We ran harmonic transition-state theory on r²SCAN+rVV10//rev-vdW-DF2 on the reaction Si(CH3)2* → SiCH3* + CH3* on Ir(111) (remark: the same calculation in rev-vdW-DF2 missed its lab check on barriers) and found that its log10(k1/s⁻¹), forward step, T = 200 °C is 10.6, its log10(k1/s⁻¹), forward step, T = 300 °C is 10.8, its log10(k1/s⁻¹), forward step, T = 400 °C is 11.0 and its log10 of the backward rate constant in site⁻¹ s⁻¹ at 300 °C and unit coverages is 6.2. We ran harmonic transition-state theory on optB88-vdW//rev-vdW-DF2 on the NH3 + O → NH2 + OH reaction with all species adsorbed on Al/Rh-terminated RhAl(110) (remark: the same calculation in rev-vdW-DF2 missed its lab check on barriers) and found that its log₁₀(k1/s⁻¹), forward step, per site with θ = 1 for each adsorbed reactant, T = 200 °C is 4.6, its log₁₀(k1/s⁻¹), forward step, per site with θ = 1 for each adsorbed reactant, T = 300 °C is 5.9, its log₁₀(k1/s⁻¹), forward step, per site with θ = 1 for each adsorbed reactant, T = 400 °C is 6.8 and its log10 of the backward rate constant in site⁻¹ s⁻¹ at 300 °C and unit coverages is 8.7. We ran harmonic transition-state theory on optB88-vdW//rev-vdW-DF2 on the reaction Si2* → 2 Si* on Al-terminated θ-CuAl2(001) (remark: the same calculation in rev-vdW-DF2 missed its lab check on barriers; an earlier saddle may be higher; no saddle was found on the path) and found that its log10(k1/s⁻¹), forward step, T = 200 °C is 11.8, its log10(k1/s⁻¹), forward step, T = 300 °C is 12.1, its log10(k1/s⁻¹), forward step, T = 400 °C is 12.4 and its log10 of the backward rate constant in site⁻¹ s⁻¹ at 300 °C and unit coverages is 6.7. We ran harmonic transition-state theory on rev-vdW-DF2 on scission of surface-bound RuO(C6H6) into surface-bound RuO and C6H6 on Ru(0001) (remark: this method missed its lab check on barriers) and found that its log10(k1/s⁻¹), forward step, T = 200 °C is 10.0, its log10(k1/s⁻¹), forward step, T = 300 °C is 10.5, its log10(k1/s⁻¹), forward step, T = 400 °C is 10.9 and its log10 of the backward rate constant in site⁻¹ s⁻¹ at 300 °C and unit coverages is 5.6. When MoO2Br2* + Si(CH3)3* → MoO2Br* + SiBr(CH3)3* on Mo(110) is calculated with harmonic transition-state theory on rev-vdW-DF2 (remark: this method missed its lab check on barriers; the saddle is only one stage's, and another may be higher; DFT didn't follow the whole path), the log₁₀(k1/s⁻¹), forward step, per site with θ = 1 for each adsorbed reactant, T = 200 °C is -11.2, the log₁₀(k1/s⁻¹), forward step, per site with θ = 1 for each adsorbed reactant, T = 300 °C is -6.8, the log₁₀(k1/s⁻¹), forward step, per site with θ = 1 for each adsorbed reactant, T = 400 °C is -3.6 and the log10 of the backward rate constant in site⁻¹ s⁻¹ at 300 °C and unit coverages is 5.5. We ran harmonic transition-state theory on optB88-vdW//rev-vdW-DF2 on the surface reaction SiHI_ads → SiH_ads + I_ads on NiSi(010) terminated by both Ni and Si atoms (axis convention b < a < c) (remark: the same calculation in rev-vdW-DF2 missed its lab check on barriers) and found that its log10(k1/s⁻¹), forward step, T = 200 °C is 10.8, its log10(k1/s⁻¹), forward step, T = 300 °C is 11.2, its log10(k1/s⁻¹), forward step, T = 400 °C is 11.4 and its log10 of the backward rate constant in site⁻¹ s⁻¹ at 300 °C and unit coverages is 8.5. When CNH(ads) → CN(ads) + H(ads) on Ti5Si3(0001) with mixed Si/Ti termination is calculated with harmonic transition-state theory on optB88-vdW//rev-vdW-DF2 (remark: the same calculation in rev-vdW-DF2 missed its lab check on barriers; the program warned about an electronic state), the log10(k1/s⁻¹), forward step, T = 200 °C is 4.3, the log10(k1/s⁻¹), forward step, T = 300 °C is 6.0, the log10(k1/s⁻¹), forward step, T = 400 °C is 7.1 and the log10 of the backward rate constant in site⁻¹ s⁻¹ at 300 °C and unit coverages is -5.7. When the TiSi(210) surface step from TiCl2* + H* to TiCl* + HCl* (reaction on the Si-terminated slab, bulk cell b < c < a) is calculated with harmonic transition-state theory on rev-vdW-DF2 (remark: this method missed its lab check on barriers; a stray imaginary mode, so a lower structure may lie near; no saddle was found on the path), the log₁₀(k1/s⁻¹), forward step, per site with θ = 1 for each adsorbed reactant, T = 200 °C is -12.2, the log₁₀(k1/s⁻¹), forward step, per site with θ = 1 for each adsorbed reactant, T = 300 °C is -7.2, the log₁₀(k1/s⁻¹), forward step, per site with θ = 1 for each adsorbed reactant, T = 400 °C is -3.6 and the log10 of the backward rate constant in site⁻¹ s⁻¹ at 300 °C and unit coverages is 12.3. We ran harmonic transition-state theory on RPBE//rev-vdW-DF2 on the reaction CH2CHCH* → C2H2* + CH2* on Si-terminated NiSi2(111) and found that its log10(k1/s⁻¹), forward step, T = 200 °C is -8.7, its log10(k1/s⁻¹), forward step, T = 300 °C is -4.9, its log10(k1/s⁻¹), forward step, T = 400 °C is -2.2 and its log10 of the backward rate constant in site⁻¹ s⁻¹ at 300 °C and unit coverages is 5.3. When CH2C(ads) → CHC(ads) + H(ads) on CoAl(110) with mixed Al/Co termination is calculated with harmonic transition-state theory on optB88-vdW//rev-vdW-DF2 (remark: the same calculation in rev-vdW-DF2 missed its lab check on barriers), the log10(k1/s⁻¹), forward step, T = 200 °C is 4.7, the log10(k1/s⁻¹), forward step, T = 300 °C is 6.3, the log10(k1/s⁻¹), forward step, T = 400 °C is 7.4 and the log10 of the backward rate constant in site⁻¹ s⁻¹ at 300 °C and unit coverages is 5.2. We ran harmonic transition-state theory on optB88-vdW//rev-vdW-DF2 on the reaction Rh(C2H4)2(Cp)* → Rh(cyclo[CCHCHCHCH])(C2H4)2* + H* on Rh(211) precovered with 15.7 H per nm² (1.78 nm² cell) (remark: the same calculation in rev-vdW-DF2 missed its lab check on clean surfaces' barriers; may be too fast, as any rise to the separated fragments isn't counted) and found that its log10(k1/s⁻¹), forward step, T = 200 °C is 8.6, its log10(k1/s⁻¹), forward step, T = 300 °C is 9.4 and its log10(k1/s⁻¹), forward step, T = 400 °C is 10.0. When the conversion of adsorbed CH3C(CH)O and adsorbed oxygen into adsorbed CH3C(C)O and adsorbed OH on Ni(111) is calculated with harmonic transition-state theory on r²SCAN+rVV10//rev-vdW-DF2 (remark: the same calculation in rev-vdW-DF2 missed its lab check on barriers), the log₁₀(k1/s⁻¹), forward step, per site with θ = 1 for each adsorbed reactant, T = 200 °C is 0.4, the log₁₀(k1/s⁻¹), forward step, per site with θ = 1 for each adsorbed reactant, T = 300 °C is 2.6, the log₁₀(k1/s⁻¹), forward step, per site with θ = 1 for each adsorbed reactant, T = 400 °C is 4.2 and the log10 of the backward rate constant in site⁻¹ s⁻¹ at 300 °C and unit coverages is 3.8. When the surface reaction SiF(ads) + H(ads) → HF(ads) + Si(ads) on Si-terminated PtSi(011) (lattice parameters b < a < c) is calculated with harmonic transition-state theory on r²SCAN+rVV10//rev-vdW-DF2 (remark: the same calculation in rev-vdW-DF2 missed its lab check on barriers), the log₁₀(k1/s⁻¹), forward step, per site with θ = 1 for each adsorbed reactant, T = 200 °C is -9.6, the log₁₀(k1/s⁻¹), forward step, per site with θ = 1 for each adsorbed reactant, T = 300 °C is -5.6, the log₁₀(k1/s⁻¹), forward step, per site with θ = 1 for each adsorbed reactant, T = 400 °C is -2.8 and the log10 of the backward rate constant in site⁻¹ s⁻¹ at 300 °C and unit coverages is 11.1. When the AlH2 + NiCl2 → AlH2Cl + NiCl reaction with all species adsorbed on Al/Ni-terminated NiAl(110) is calculated with harmonic transition-state theory on RPBE//rev-vdW-DF2 (remark: the saddle is only one stage's, and another may be higher; DFT didn't follow the whole path), the log₁₀(k1/s⁻¹), forward step, per site with θ = 1 for each adsorbed reactant, T = 200 °C is 10.3, the log₁₀(k1/s⁻¹), forward step, per site with θ = 1 for each adsorbed reactant, T = 300 °C is 10.7, the log₁₀(k1/s⁻¹), forward step, per site with θ = 1 for each adsorbed reactant, T = 400 °C is 10.9 and the log10 of the backward rate constant in site⁻¹ s⁻¹ at 300 °C and unit coverages is 7.4. We ran harmonic transition-state theory on r²SCAN+rVV10//rev-vdW-DF2 on the reaction Sc(Me-amd)2* → Sc(CH3NC(CH3)NCH2)(Me-amd)* + H* on Al/Sc-terminated Al3Sc(111) (Me-amd: N,N'-dimethylacetamidinate) (remark: the same calculation in rev-vdW-DF2 missed its lab check on barriers) and found that its log10(k1/s⁻¹), forward step, T = 200 °C is 4.2, its log10(k1/s⁻¹), forward step, T = 300 °C is 5.7, its log10(k1/s⁻¹), forward step, T = 400 °C is 6.8 and its log10 of the backward rate constant in site⁻¹ s⁻¹ at 300 °C and unit coverages is 4.8. When CH2CH(ads) → C2H2(ads) + H(ads) on TiN(100) with mixed N/Ti termination is calculated with harmonic transition-state theory on optB88-vdW//rev-vdW-DF2 (remark: the same calculation in rev-vdW-DF2 missed its lab check on barriers), the log10(k1/s⁻¹), forward step, T = 200 °C is -5.0, the log10(k1/s⁻¹), forward step, T = 300 °C is -2.1, the log10(k1/s⁻¹), forward step, T = 400 °C is -0.1 and the log10 of the backward rate constant in site⁻¹ s⁻¹ at 300 °C and unit coverages is 10.5. We ran harmonic transition-state theory on RPBE//rev-vdW-DF2 on the reaction SiH3OH* → SiH2OH* + H* on W(110) (remark: it probably has a faster way to split) and found that its log10(k1/s⁻¹), forward step, T = 200 °C is 12.8, its log10(k1/s⁻¹), forward step, T = 300 °C is 12.9, its log10(k1/s⁻¹), forward step, T = 400 °C is 12.9, its log10 of the backward rate constant in site⁻¹ s⁻¹ at 300 °C and unit coverages is 9.5 and its log10 of the reactive sticking coefficient at 300 °C is 0.0. When the surface reaction SiClOH_ads → OH_ads + SiCl_ads on tetragonal MoSi2(112), Si termination is calculated with harmonic transition-state theory on RPBE//rev-vdW-DF2 (remark: the surface itself rearranges), the log10(k1/s⁻¹), forward step, T = 200 °C is 7.6, the log10(k1/s⁻¹), forward step, T = 300 °C is 8.5, the log10(k1/s⁻¹), forward step, T = 400 °C is 9.0 and the log10 of the backward rate constant in site⁻¹ s⁻¹ at 300 °C and unit coverages is 6.0. When the reaction SiFI2* → SiI2* + F* on Co/Si-terminated CoSi(100) is calculated with harmonic transition-state theory on RPBE//rev-vdW-DF2, the log10(k1/s⁻¹), forward step, T = 200 °C is -4.8, the log10(k1/s⁻¹), forward step, T = 300 °C is -1.7, the log10(k1/s⁻¹), forward step, T = 400 °C is 0.5 and the log10 of the backward rate constant in site⁻¹ s⁻¹ at 300 °C and unit coverages is -0.2. We ran harmonic transition-state theory on RPBE//rev-vdW-DF2 on the reaction C6H6* → cyclo[CCHCHCHCHCH]* + H* on Ru/Si-terminated CsCl-type RuSi(110) (remark: the barrier may be too low, as DFT didn't follow the whole path; the reactant is unbound in this method, so this means little) and found that its log10(k1/s⁻¹), forward step, T = 200 °C is 5.8, its log10(k1/s⁻¹), forward step, T = 300 °C is 7.2 and its log10(k1/s⁻¹), forward step, T = 400 °C is 8.2. When the reaction HfBr* → Hf* + Br* on Si-terminated HfSi(210) (axes b < c < a) is calculated with harmonic transition-state theory on r²SCAN+rVV10//rev-vdW-DF2 (remark: the same calculation in rev-vdW-DF2 missed its lab check on barriers), the log10(k1/s⁻¹), forward step, T = 200 °C is 0.3, the log10(k1/s⁻¹), forward step, T = 300 °C is 2.4, the log10(k1/s⁻¹), forward step, T = 400 °C is 3.9 and the log10 of the backward rate constant in site⁻¹ s⁻¹ at 300 °C and unit coverages is 12.2. We ran harmonic transition-state theory on rev-vdW-DF2 on the surface reaction Al(N(CH3)2)3Br(ads) → Al(N(CH3)2)2Br(ads) + N(CH3)2(ads) on aluminum-terminated Al3Ta(110) (remark: this method missed its lab check on barriers; the barrier may be too low, as DFT didn't follow the whole path) and found that its log10(k1/s⁻¹), forward step, T = 200 °C is 10.3, its log10(k1/s⁻¹), forward step, T = 300 °C is 10.7, its log10(k1/s⁻¹), forward step, T = 400 °C is 11.0 and its log10 of the backward rate constant in site⁻¹ s⁻¹ at 300 °C and unit coverages is 0.7. We ran harmonic transition-state theory on r²SCAN+rVV10//rev-vdW-DF2 on surface decomposition of SiHCl2* to SiHCl* + Cl* on the Si termination of CoSi2(111) (remark: the same calculation in rev-vdW-DF2 missed its lab check on barriers) and found that its log10(k1/s⁻¹), forward step, T = 200 °C is 10.8, its log10(k1/s⁻¹), forward step, T = 300 °C is 11.2, its log10(k1/s⁻¹), forward step, T = 400 °C is 11.4 and its log10 of the backward rate constant in site⁻¹ s⁻¹ at 300 °C and unit coverages is 9.2. When CH3N(ads) → CH2N(ads) + H(ads) on ε-TaN(10-11) (N termination) is calculated with harmonic transition-state theory on RPBE//rev-vdW-DF2, the log10(k1/s⁻¹), forward step, T = 200 °C is 4.3, the log10(k1/s⁻¹), forward step, T = 300 °C is 5.7, the log10(k1/s⁻¹), forward step, T = 400 °C is 6.8 and the log10 of the backward rate constant in site⁻¹ s⁻¹ at 300 °C and unit coverages is 4.5.